When Ir2MgAl in P4/mmm is calculated with BLYP, the ΔHf is -0.83 eV/atom.